{"formula": "BaYNO", "sg": "Pca21", "case": "(010) surface, 8.4 Å film", "xc": "HSE06 hybrid DFT", "calculated band gap [eV]": 1.79}
{"formula": "CaPdBi intermetallic", "sg": "Pnma, No. 62", "xc": "r²SCAN+SOC", "electronic density of states near the Fermi level (within about 0.4 eV) [states/eV per atom]": 0.443}
{"formula": "potassium indium bromide K3InBr4", "sg": "I4/mmm, No. 139", "case": "neutral V_Br center (next to 1 In and 5 K), 32-atom supercell, referenced to the pure elements", "xc": "HSE06 hybrid DFT", "E_f [eV]": 3.91}
{"formula": "Ir2Ni3", "sg": "R-3m", "xc": "DFT (PBEsol)", "elastic tensor component C13 [GPa]": 152.1, "elastic tensor component C33 [GPa]": 466.2, "elastic tensor component C44 [GPa]": 128.7, "maximum local spin moment [Bohr magnetons]": 0.222, "ν_H": 0.286, "polycrystalline longitudinal sound velocity [km s⁻¹]": 5.507}
{"formula": "V4Pd intermetallic", "sg": "Fmmm, No. 69", "case": "(010) slab, t_film = 6.4 Å", "xc": "HSE06 hybrid DFT", "electronic density of states near the Fermi level (within about 0.2 eV) [states/eV per atom]": 0.734}
{"formula": "MgHg2O3", "sg": "P1", "xc": "r²SCAN+D3(BJ)", "V/N [Å³/atom]": 13.9}
{"formula": "manganese gallium germanide Mn2Ga2Ge", "sg": "P-3m1, No. 164", "case": "(10-10) slab, t_film = 10.6 Å", "xc": "PBEsol+DMFT", "largest paramagnetic-state d-shell local moment at long times [Bohr magnetons]": 3.262, "largest instantaneous d-electron local moment [Bohr magnetons]": 3.449}
{"formula": "Cu4Sn3Bi", "sg": "Pmm2", "case": "Sb substituting for Bi, 1 in 4", "xc": "HSE06 hybrid DFT", "substitution energy [eV]": -0.25}
{"formula": "AgGaP2Se4S2", "sg": "C2, No. 5", "xc": "rev-vdW-DF2", "formation energy [eV atom⁻¹]": -0.25}
{"formula": "rubidium potassium phosphide RbK5P2", "sg": "P3m1, No. 156", "xc": "HSE06 hybrid DFT", "unit-cell edge length a [angstrom]": 5.715, "c-axis length [angstrom]": 10.22, "volumetric mass density [g/cm3]": 1.970, "average distance from each atom to its closest neighbor [angstrom]": 3.338, "smallest interatomic separation [angstrom]": 3.300}
{"formula": "AuAsTe4", "sg": "C2/m", "case": "neutral Au interstitial, 36-atom cell, from the pure elements", "xc": "HSE06 hybrid DFT", "remark": "doubtful: it includes the strain energy of another functional's geometry", "E_f [eV]": 0.88}
{"formula": "thallium mercury tin telluride Tl2HgSnTe4", "sg": "I-42m, No. 121", "case": "(100) slab, t_film = 12.6 Å", "xc": "HSE06 hybrid DFT", "ionization energy [eV]": 5.59}
{"formula": "Sc3FeGa3Sn2 intermetallic", "sg": "P-62m, No. 189", "case": "(10-10) slab, t_film = 18.0 Å", "xc": "HSE06 hybrid DFT", "workfunction [eV]": 3.67}
{"formula": "SrNiCu2", "sg": "R-3m", "case": "(11-20) surface, 8.2 Å film", "xc": "r2SCAN meta-GGA", "workfunction [eV]": 3.41}
{"formula": "Ni2TeSe3", "sg": "R-3m, No. 166", "case": "ultrathin sheet, 2-layer stack", "xc": "optPBE-vdW", "cleavage energy E_cl [J/m^2]": 0.43}
{"formula": "AgCuIn4 intermetallic", "sg": "Fmmm, No. 69", "case": "Zn_Cu center, substituted fraction x = 1/4", "xc": "r2SCAN meta-GGA", "remark": "doubtful: the average over energy may be far from the value at the Fermi level itself, and can even change the other way", "electronic density of states near the Fermi level (within about 0.4 eV) [states/eV per atom]": 0.328}
{"formula": "titanium gallium carbide Ti8GaC4", "sg": "C2/m, No. 12", "case": "Sc_Ti center (site 2 of 2), substituted fraction x = 1/16", "xc": "r²SCAN+rVV10", "electronic density of states near the Fermi level (within about 0.4 eV) [states/eV per atom]": 0.557}
{"formula": "alpha-cristobalite SiO2", "sg": "P41212", "case": "neutral O vacancy, 24-atom cell", "xc": "DD-r²SCANH", "calculated widest DOS gap near the Fermi level E_F [eV]": 9.605, "calculated energy separation between the highest filled and lowest empty states [eV]": 9.605, "experiment": "undoped SiO2 (phase not stated): band gap = 9.0 eV (indirect)"}
{"formula": "Sn4GeSe5", "sg": "I4", "xc": "DFT (PBEsol)", "V/N [Å³/atom]": 25.6}
{"formula": "InBP2", "sg": "R3m, No. 160", "case": "S_P center (next to 3 B), 25% S substitution", "xc": "r²SCAN+SOC", "electronic density of states near the Fermi level (within about 0.4 eV) [states/eV per atom]": 0.214}
{"formula": "Mo6PtAl intermetallic", "sg": "P-4m2, No. 115", "case": "neutral Mo_Al center, supercell of 32 atoms", "xc": "vdW-DF-C09", "electronic density of states near the Fermi level (within about 0.4 eV) [states/eV per atom]": 0.764}
{"formula": "magnesium mercury zinc selenide Mg2HgZnSe4", "sg": "I-42m, No. 121", "xc": "N12", "remark": "doubtful: it includes the strain energy of another functional's geometry", "formation energy [eV atom⁻¹]": -0.71}
{"formula": "strontium scandium antimonide SrScSb", "sg": "P4/nmm, No. 129", "case": "Mg_Sc center, substituted fraction x = 1/8", "xc": "DFT (PBEsol)", "substitution energy [eV]": 0.65}
{"formula": "Mg5In2Sn2 intermetallic", "sg": "C2/m, No. 12", "xc": "HSE06 hybrid DFT", "calculated band gap [eV]": 0.00}
{"formula": "TaPd intermetallic", "sg": "P4/nmm, No. 129", "case": "Au_Pd center, substituted fraction x = 1/16", "xc": "r²SCAN+rVV10", "electronic density of states near the Fermi level (within about 0.4 eV) [states/eV per atom]": 0.581}
{"formula": "Cr23C6-type Fe23B6", "case": "O_B center, substituted fraction x = 1/6", "xc": "DFT-LDA", "remark": "doubtful: it includes the strain energy of another functional's geometry", "substitution energy [eV]": 0.39}
{"formula": "Sr2Au intermetallic", "sg": "Pnnm, No. 58", "case": "(001) slab, t_film = 11.2 Å", "xc": "BLYP", "remark": "doubtful: it includes the strain energy of another functional's geometry", "γ_surf [J/m^2]": 0.35}
{"formula": "Ga4AsSb3", "sg": "Cm, No. 8", "case": "neutral V_Ga center (site 4 of 6), 32-atom supercell, referenced to the pure elements", "xc": "PET-MAD-S 1.6+D3(BJ) (machine-learned potential)", "E_f [eV]": 2.37}
{"formula": "calcium phosphide CaP4", "sg": "P21/c, No. 14", "case": "(010) slab, t_film = 10.3 Å", "xc": "HISS", "calculated minimum direct band gap [eV]": 1.767}
{"formula": "manganese ruthenium iridium germanide MnRuIrGe", "sg": "F-43m, No. 216", "case": "(110) slab, t_film = 6.3 Å", "xc": "r2SCAN meta-GGA", "total magnetic moment per atom [μ_B/atom]": 0.91}
{"formula": "Ti3V2Mo intermetallic", "sg": "Cmmm, No. 65", "xc": "HSE06 hybrid DFT", "remark": "not the ground state; doubtful", "V/N [Å³/atom]": 15.3}
{"formula": "zirconium titanium oxide Zr3TiO8", "sg": "Cmmm, No. 65", "case": "(100) slab, t_film = 10.1 Å", "xc": "DFT (PBEsol)", "conduction band minimum below the vacuum level [eV]": 4.85}